Computed values

r2SCAN+rVV10 run on Nb2MoSe6 (space group C2/m) finished: reflectivity at 450 nm = 34 %, reflectivity at 550 nm = 40 %, reflectivity at 633 nm = 40 %, reflectivity at 650 nm = 40 %
r²SCAN run on Ga4Rh5Ta (space group P4/mmm, no. 123) finished: reflectivity at 450 nm = 46 %, reflectivity at 550 nm = 49 %, reflectivity at 633 nm = 51 %, reflectivity at 650 nm = 52 %
r²SCAN run on Zr2TaRh3 (space group Immm) finished: reflectivity at 450 nm = 49 %, reflectivity at 550 nm = 51 %, reflectivity at 633 nm = 52 %, reflectivity at 650 nm = 51 %
r²SCAN run on ScNbAs2 (space group R3m) finished: reflectivity at 450 nm = 41 %, reflectivity at 550 nm = 47 %, reflectivity at 633 nm = 46 %, reflectivity at 650 nm = 46 %
r²SCAN run on Zr3MgN (space group Pmmm, no. 47) finished: reflectivity at 450 nm = 52 %, reflectivity at 550 nm = 56 %, reflectivity at 633 nm = 58 %, reflectivity at 650 nm = 58 %
r²SCAN run on ZrNbIr6 (space group P4/mmm) finished: reflectivity at 450 nm = 61 %, reflectivity at 550 nm = 58 %, reflectivity at 633 nm = 53 %, reflectivity at 650 nm = 52 %
r2SCAN+rVV10 run on Y8Ge3TeSe4 (space group R-3m, no. 166) finished: reflectivity at 450 nm = 31 %, reflectivity at 550 nm = 32 %, reflectivity at 633 nm = 36 %, reflectivity at 650 nm = 36 %
r²SCAN run on Ru3Er2Si5 (space group Ibam, no. 72) finished: reflectivity at 450 nm = 44 %, reflectivity at 550 nm = 43 %, reflectivity at 633 nm = 44 %, reflectivity at 650 nm = 45 %
r²SCAN run on SrCaAu2As2 (space group P-3m1) finished: reflectivity at 450 nm = 45 %, reflectivity at 550 nm = 46 %, reflectivity at 633 nm = 44 %, reflectivity at 650 nm = 43 %
r²SCAN run on Fe6ErGe6 (space group P6/mmm, no. 191) finished: reflectivity at 450 nm = 46 %, reflectivity at 550 nm = 50 %, reflectivity at 633 nm = 52 %, reflectivity at 650 nm = 52 %
r²SCAN run on Zr3Al (space group Pmmn) finished: reflectivity at 450 nm = 56 %, reflectivity at 550 nm = 57 %, reflectivity at 633 nm = 57 %, reflectivity at 650 nm = 57 %
r²SCAN run on Ir2MgSi (space group Fm-3m, no. 225) finished: reflectivity at 450 nm = 43 %, reflectivity at 550 nm = 44 %, reflectivity at 633 nm = 47 %, reflectivity at 650 nm = 48 %
r²SCAN run on γ-elemental gallium finished: reflectivity at 450 nm = 85 %, reflectivity at 550 nm = 85 %, reflectivity at 633 nm = 85 %, reflectivity at 650 nm = 85 %
r²SCAN run on Hf7Sb2As2 (space group Imm2, no. 44) finished: reflectivity at 450 nm = 45 %, reflectivity at 550 nm = 47 %, reflectivity at 633 nm = 51 %, reflectivity at 650 nm = 51 %
r²SCAN run on GaZn4Ag3Sr2 (space group P-4m2, no. 115) finished: reflectivity at 450 nm = 72 %, reflectivity at 550 nm = 78 %, reflectivity at 633 nm = 76 %, reflectivity at 650 nm = 75 %
r²SCAN run on BaY2Ga6 (space group P6/mmm) finished: reflectivity at 450 nm = 40 %, reflectivity at 550 nm = 40 %, reflectivity at 633 nm = 49 %, reflectivity at 650 nm = 51 %
r²SCAN run on Rh7La2 (space group R-3m, no. 166) finished: reflectivity at 450 nm = 60 %, reflectivity at 550 nm = 63 %, reflectivity at 633 nm = 66 %, reflectivity at 650 nm = 67 %
r²SCAN run on CoFeGe4 (space group I4/mcm, no. 140) finished: reflectivity at 450 nm = 55 %, reflectivity at 550 nm = 58 %, reflectivity at 633 nm = 61 %, reflectivity at 650 nm = 61 %
r²SCAN run on In5Cu2Ca (space group Immm, no. 71) finished: reflectivity at 450 nm = 69 %, reflectivity at 550 nm = 73 %, reflectivity at 633 nm = 74 %, reflectivity at 650 nm = 74 %
r²SCAN run on Al4NiCoSc2 (space group Amm2, no. 38) finished: reflectivity at 450 nm = 53 %, reflectivity at 550 nm = 54 %, reflectivity at 633 nm = 55 %, reflectivity at 650 nm = 55 %
r²SCAN run on PdMo5Nb6 (space group Immm, no. 71) finished: reflectivity at 450 nm = 57 %, reflectivity at 550 nm = 63 %, reflectivity at 633 nm = 69 %, reflectivity at 650 nm = 69 %
r²SCAN run on Al3AuPd4La2 (space group P-4m2, no. 115) finished: reflectivity at 450 nm = 50 %, reflectivity at 550 nm = 55 %, reflectivity at 633 nm = 60 %, reflectivity at 650 nm = 61 %
r²SCAN run on RhY3B7 (space group Cmcm, no. 63) finished: reflectivity at 450 nm = 42 %, reflectivity at 550 nm = 40 %, reflectivity at 633 nm = 41 %, reflectivity at 650 nm = 42 %
r²SCAN run on Ta8N (space group P4_2/mnm, no. 136) finished: reflectivity at 450 nm = 48 %, reflectivity at 550 nm = 52 %, reflectivity at 633 nm = 55 %, reflectivity at 650 nm = 55 %